Formula & Symmetry & Case & Theory & Remark & Result \\
\hline
a-SiO2 with 4.1 surface OH sites per nm² & - & etch step (*O)3SiF + FNO(g) → (*O)2SiF2 + *ONO (FNO breaking the Si-O back bond), 1.45 nm² slab cell, reaction at the Si with starting bonds of 1.58 Å to F and 1.60, 1.61 and 1.63 Å to O, of which the 1.60 Å one is cleaved & transition-state theory on RPBE//r²SCAN+rVV10 & r2SCAN+rVV10 missed its lab check on barriers; a lower path may exist; one patch of a glass that a learned potential made; one site of one small amorphous model; the reference surface relaxed to a lower form; the surface is metastable, as it has a lower form & log10 of the rate of crossing the barrier in s⁻¹ (from the gas at 1 Torr, per free site, 25 °C) -10.7; log10 of the rate of crossing the barrier in s⁻¹ (from the gas at 1 Torr, per free site, 250 °C) -5.5; log10 of the rate of crossing the barrier in s⁻¹ (from the gas at 1 Torr, per free site, 600 °C) -2.6 \\
amorphous In-Ga-Zn-O (In:Ga:Zn = 10:1:1) & - & H atom (of a hydroxyl; nearest O at 0.967 and 2.25 Å; its O has In at 2.24 Å (which has 6 O), In at 2.40 Å (6 O), In at 2.44 Å (6 O)) at an O vacancy holding two H (charge +2; as one H on metal and a hydroxyl; the missing O was bonded to 4 In; nearest metals In at 2.1 Å, In at 2.2 Å, In at 2.3 Å, In at 2.3 Å and In at 3.4 Å) & r2SCAN & such values missed their lab check, which had only other elements; a learned potential made the glass & quadrupole coupling C_Q of ²H 0.301 MHz; field-gradient asymmetry η 0.05 \\
TiF4⁻ formation through loss of neutral PH3 in DEA to gaseous TiF4(PH3) & - & - & B2GP-PLYP-D3(BJ)//ωB97X-D3(BJ) & not checked against measurements & thermochemical threshold energy at 0 K -1.37 eV \\
decomposition of surface-bound CH4 to surface-bound CH3 and hydrogen adatom on Ir(211) & - & - & harmonic transition-state theory on r²SCAN+rVV10//rev-vdW-DF2 & the same calculation in rev-vdW-DF2 missed its lab check on barriers & log10 of the forward rate constant in s⁻¹ (200 °C) 10.6; log10 of the forward rate constant in s⁻¹ (300 °C) 10.9; log10 of the forward rate constant in s⁻¹ (400 °C) 11.0; log10 of the backward rate constant in s⁻¹ (300 °C, per site at unit coverages) 3.3; log10 of the reaction probability per collision from the gas (300 °C) -0.2 \\
transition state of the gas-phase reaction Ru(EtCp)(dmpd) + C6H5OH → Ru(OC6H5)(EtCp) + Hdmpd & - & singlet path; second reactant: a molecular model of a phenolic hydroxyl; surface modeled: an oxidised carbon mask, or a resist; Hdmpd: 2,4-dimethyl-1,3-pentadiene, dmpd: 2,4-dimethylpentadienyl & ωB97X-D3(BJ) & - & H-C distance (forming bond) 1.41 Å; H-C Mayer bond order (forming bond) 0.53 \\
brookite-phase TiO2 with 2 neodymium substituted for titanium and 1 oxygen vacancy for every 8 formula units & - & most stable of the configurations tested, unstressed & LDA & the same calculation in r2SCAN+rVV10 missed its lab check; the rutile cell is partly reconstructed; the brookite cell is probably only metastable; the brookite cell is partly reconstructed; these methods wrongly put other TiO2 phases below rutile; the brookite cell's phonons weren't tested & energy relative to the rutile phase -102.5 meV per formula unit \\
Mo(NH)I2* → MoI2* + NH* on the Mo/N-terminated β-Mo2N(001) surface & - & - & rev-vdW-DF2 & - & Mo-N distance in the transition state (breaking bond) 2.81 Å; magnitude of the transition state's imaginary frequency (rigid slab) 91 cm-1; net Bader charge on the adsorbate in the transition state -1.04 e; zero-point correction to the forward barrier -0.02 eV \\
a free-standing (101) film of 5 cation layers cut from tetragonal (P42/nmc) HfO2 & - & indexed on a 3.6 × 3.6 × 5.2 Å cell, with 1 × (3 O replaced by 2 N) on each face per 45 Å² cell & one-shot HSE06 on r²SCAN+rVV10 orbitals and geometries & not checked against measurements; it may have no barrier to the lower form; only metastable; the k-mesh can miss a band edge & ionisation energy (mean of both faces) 6.41 eV; electron affinity (mean of both faces) 1.69 eV; theoretical band gap (counting any surface states) 4.7 eV \\
gas-phase abstraction Ru(EtCp)(dmpd) + OH → Ru(CH3C(CH2)CHC(CH2)CH2)(EtCp) + H2O & - & dmpd: 2,4-dimethylpentadienyl & ωB97M-V//ωB97X-D3(BJ) & this method missed its lab check on activation energies; part of the path wasn't followed, so the barrier may be higher & activation enthalpy at 298 K (from separated reactants, doublet path) -17.0 kJ/mol \\
P4mm PbTiO3(001) slab between two SrO-terminated SrVO3(001) electrodes held at the same potential & - & 17 cation planes thick, ending in TiO2, cubic perovskite SrVO3 strained to fit the film, abrupt single-domain model, planes counted from the interface that the polarization points away from & r²SCAN+rVV10 & not checked against measurements & mean cation Bader charge in cation plane 7 2.31 e; mean cation Bader charge in cation plane 8 1.43 e; mean cation Bader charge in cation plane 9 2.31 e; mean cation Bader charge in cation plane 10 1.43 e; mean cation Bader charge in cation plane 11 2.31 e; mean cation Bader charge in cation plane 12 1.43 e \\
CoCp2 adsorbed on bare Mo(110) & - & coverage 0.89 per nm², intact & rev-vdW-DF2 & the same calculation in r2SCAN+rVV10 missed its lab check; partly dissociated, with a bond stretched by over 18% & adsorption energy (negative if bound) -3.42 eV \\
CH3N(C)CH2CH adsorbed on the Al/Co-terminated CoAl(110) surface & - & - & r²SCAN+rVV10//rev-vdW-DF2 & the same calculation in rev-vdW-DF2 missed its lab check; the energy of spin polarization is rev-vdW-DF2's; the program warned about an electronic state; the slab's lower magnetic state isn't used & formation energy (against CH4(g), NH3(g) and H2(g)) 4.07 eV \\
gas-phase abstraction Ir(MeCp)(cod) + OH → Ir(cyclo[C(CH2)CHCHCHCH])(cod) + H2O & - & cod: 1,5-cyclooctadiene & ωB97X-D3(BJ) & - & activation entropy at 298 K and 1 bar (from separated reactants, doublet path) -150.4 J/(mol K); zero-point contribution to the activation enthalpy (from separated reactants, doublet path) -3.4 kJ/mol \\
two H sitting in one O vacancy of amorphous InGaZnO4 & - & per-site values, averaged & DD-PBE0 & a learned potential made the glass; not checked against measurements & lowest single-hop barrier (charge 0, from two H on metals to one H on metal and a hydroxyl) 1.39 eV; lowest single-hop barrier (charge 0, H moves among the metals) 0.78 eV \\
perovskite-type SrTiO3 & - & (001) film clamped to the lattice of SrMoO3, space group Ima2, pseudocubic axes a ≤ b & LDA & not checked against measurements & lattice constant a 3.919 Å; lattice constant b 3.919 Å; lattice constant c 3.806 Å; volume per formula unit 58.45 Å³; mean bond angle at the anions that join octahedra 168.4 degrees \\
wurtzite AlN & P63mc & As on N's site, neutral & PBEsol (partly with r²SCAN force constants) + T-matrix & not checked against measurements & resonant phonon-scattering frequency 3.7 THz \\
4H-SiC & P63mc & Mn on Si's site, 4H polytype, charge +1, spin 1, on the hexagonal site of Si, about C3v symmetry, nucleus: Si with 4 C at 1.87 to 1.90 Å, 3.11 Å from the atom with the most spin, mean of 3 alike & r²SCAN on HSE06 geometries & may be spin-contaminated & net spin on the atom (in its Voronoi cell) 0.010 electrons \\
non-crystalline In-Ga oxide of metal composition In:Ga = 1:5 & - & O atom (bonded to 1 In and 2 Ga at 1.88 to 2.09 Å), no defects, quench #1 & r²SCAN with semicore states & such values missed their lab check; a learned potential made the glass & quadrupole coupling C_Q of ¹⁷O 6.00 MHz \\
amorphous In-Ga-Zn-O (In:Ga:Zn = 2:2:1) & - & O atom (bonded to 3 Ga at 1.85 to 1.99 Å) (the lower in coupling of 2 such), no defects, quench #7 & LAK on r²SCAN geometries & such values missed their lab check; a learned potential made the glass & quadrupole coupling C_Q of ¹⁷O 3.88 MHz \\
O-vacancy defect near the interface of an amorphous Al2O3 film on amorphous InGa3Zn2O8 & - & site with 1 Ga, 1 In and 1 Zn neighbors in amorphous InGa3Zn2O8, 4.9 Å away from interface 1 & HISS & one site in one model; a metastable level in HSE06; the glass itself may hold the carrier; the same calculation in HSE06 missed its lab check & transition level above valence band of amorphous InGa3Zn2O8 (+1/0) 3.31 eV \\
silicon (100) surface, initially bare with p(2×2) buckled dimers, with 10.2 × 10¹⁴ Cl atoms/cm² adsorbed & - & removal of one surface atom as SiCl3(g), 1.18 nm² surface cell & HSE06//r²SCAN+rVV10 & not checked against measurements; a rebuilt layer, which a real surface needn't reach; an upper bound & removal energy (at the easiest site found, with any ligands taken from the surface) 2.36 eV \\
gas-phase reaction e + (CF3)2CHOH → CF3CH(CF2)OH + F⁺ + 2e & - & parent molecule: hexafluoroisopropanol & PBE0-D3(BJ)//ωB97X-D3(BJ) & - & thermochemical threshold energy at 0 K 22.59 eV \\
gas-phase reaction e + W(CF3)Cl5 → W(CF3)Cl4 + Cl⁺ + 2e & - & - & PBE0-D3(BJ)//ωB97X-D3(BJ) & not checked against measurements & thermochemical threshold energy at 0 K 15.19 eV \\
amorphous Na2Si2O5 & - & reaction Na-O + H2O → Na-OH + H-O of one molecule with one Na-O bond, at one 2.48 Å bond picked for a low transition state, with the attacked Na bonded to 4 O, and the leaving O to 1 Si and 3 Na at angles of 96°, 120° and 121° to the bond & r²SCAN+rVV10 & this method missed its lab check on reaction energies; a learned potential made the glass; other bonds change too; the search is unsure in glasses with a metal; includes a lasting rearrangement of the glass & free energy of reaction (each gas at 1 bar, 25 °C) -0.29 eV; free energy of reaction (each gas at 1 bar, 400 °C) 0.31 eV; free energy of reaction (each gas at 1 bar, 900 °C) 1.06 eV \\
polar orthorhombic (Pca21) ZrO2 with Al on 6.25% of the cation sites, Sc on 6.25% of the cation sites and compensating vacancies on 3.12% of the O sites & - & stress-free, one quasi-random Zr28Al2Sc2O62 cell & PBEsol & not checked against measurements; a more distorted form of the stress-free polar phase is lower & lattice constant a 5.224 Å; lattice constant b 5.045 Å; lattice constant c 5.070 Å \\
HfSiO4 & I4_1/amd & missing Hf atom, charge -1, spin 1/2, about C1 symmetry, nucleus: Si with 4 O at 1.61 to 1.69 Å, 1.69 Å from the atom with the most spin & PBEsol on HSE06 geometries & this charge is never the stable one; the isotropic part lacks core polarization & isotropic ²⁹Si hyperfine coupling a 27.0 MHz; axial ²⁹Si hyperfine coupling b (A∥ = a + 2b) -0.69 MHz \\
gaseous TiI2 & - & name: titanium diiodide & ωB97M-V//ωB97X-D3(BJ) & not checked against measurements & adiabatic ionization energy 8.05 eV \\
a free-standing (101) film of 6 cation layers cut from anatase (I41/amd) TiO2 & - & bare & r²SCAN+rVV10 & not checked against measurements & surface energy (mean of both faces) 0.9 J/m²; magnitude of the difference between its faces' vacuum levels 0.02 eV \\
amorphous In-Ga-Zn oxide (In:Ga:Zn = 2:3:1) & - & O atom (neighbours Ga at 1.83 Å (which has 4 O), Zn at 1.96 Å (3 O), In at 2.08 Å (6 O); 3.22 Å from the defect) at an O vacancy (charge +1; the missing O was bonded to 1 In, 1 Ga and 2 Zn; nearest metals Zn at 1.9 Å, Zn at 1.9 Å, Ga at 2.0 Å, In at 2.4 Å and In at 3.3 Å) & HSE06 on r²SCAN geometries & a learned potential made the glass; the structure isn't a minimum in HSE06; this form is never the stable one in HSE06 & net s spin on the atom (in its PAW sphere) 0.007 electrons; net p spin on the atom (in its PAW sphere) 0.042 electrons \\
cleavage of the In–P bond by aqueous OH⁻ in the In(OH)2(H2O)-PH2 cluster model of InP & - & 3 additional explicit water molecules, 1 M etchant, hydrolysis & PBE0-D3(BJ)/SMD//B3LYP-D4 & this method missed its lab check; includes the metal's uptake of water; the metal may hold too few waters & Gibbs energy of the reactant complex relative to the separated reactants (25 °C) -38.9 kJ/mol; Gibbs energy of the first transition state relative to the separated reactants (In-O forms and In-P breaks, 25 °C) 78.5 kJ/mol; Gibbs energy of the intermediate relative to the separated reactants (with the bond broken and no new group other than water on the metal, 25 °C) 57.7 kJ/mol; Gibbs energy of the second transition state relative to the separated reactants (H transfer, 25 °C) 58.8 kJ/mol; Gibbs energy of the product complex relative to the separated reactants (25 °C) 4.1 kJ/mol \\
Ru(0001) (clean surface) & - & reaction Ru(EtCp)(NC4H4) → Ru(EtCp)* + NC4H4* (Ru(EtCp)(NC4H4) = (ethylcyclopentadienyl)(pyrrolyl)ruthenium) at a full inhibitor layer of (dimethylamino)trimethylsilane (bound by SiMe3(NMe2) → SiC5H14N* + ½ H2; 1.9 per nm²), 1.57 nm² supercell & r²SCAN+rVV10 & the inhibitors move aside, over an unknown barrier & Bader charge of the reacting N atom at the transition state -1.25 e \\
one Pd atom on free-standing monolayer h-BN with a 21.8° tilt boundary of pentagons and heptagons, with B-B bonds & - & - & HSE06+rVV10 on r²SCAN+rVV10 geometries & the same calculation in r2SCAN+rVV10 missed its lab check & binding energy (at its deepest site, against the free atom, positive if bound) 1.45 eV; energy relative to the free atom (at the transition state for passing through) 2.55 eV; energy relative to an adatom on the pristine sheet (at its deepest site) -0.46 eV; energy relative to an adatom on the pristine sheet (at the transition state for passing through) 3.54 eV \\